Benchmark for Gd3Sc2Ga3O12 (Ia-3d)

Young's modulus
- calculated, DFT (r2SCAN): 207 GPa
- lab: 210 GPa

Density
- calculated, DFT (r2SCAN): 6.43 g/cm³
- lab: 6.439 g/cm³ (garnet, single crystal, 300 K, undoped)
- lab: 6.44 g/cm³ (garnet)
- lab: 6.5 g/cm³ (garnet, single crystal, undoped)

Band gap
- calculated, hybrid DFT (HSE06): 5.36 eV
- calculated, DFT (r2SCAN): 4.24 eV
- lab: 6.4 eV (garnet, 298 K)